When a (100)-oriented K2Au3 surface (Immm) (7.3 Å film) is calculated with DFT (PBE), the work function Φ is 3.17 eV.